DFT results

crystal  space group  case  functional  remark  CBM depth below vacuum [eV]
(110)-oriented Ca2Rh3O8 surface  C2/m  top layer O, then O and Ca, from the bulk band edges  HSE06  -  4.51
(010)-oriented MgBe2Se3 surface  Cc  top layer MgBeSe, then Se, from the bulk band edges  r2SCAN  -  2.85
(010)-oriented MgCd2Te3 surface  Cc  top layer MgCdTe2, then MgCdTe2, from the bulk band edges  HSE06  -  3.83
(100)-oriented pyrite-type magnesium ditelluride surface  -  top layer Te, then Mg, from the bulk band edges  HSE06  -  3.70
ZnBeTe2  Pmn21  (100) surface, ending in ZnBeTe2 over ZnBeTe2, from the bulk band edges  HSE06  -  2.80
(101)-oriented chalcopyrite BeGeAs2 surface  -  top layer a half layer of As, then Be, from the bulk band edges  HSE06  -  3.59
(130)-oriented BaLaAuTe2S surface  Cmcm  top layer Au, then S, from the bulk band edges  r²SCAN+rVV10  -  3.15
DyFeO3  Pnma  (121) surface, ending in O over 2 O, O and O, from the bulk band edges  r²SCAN+U  4f levels left out  3.87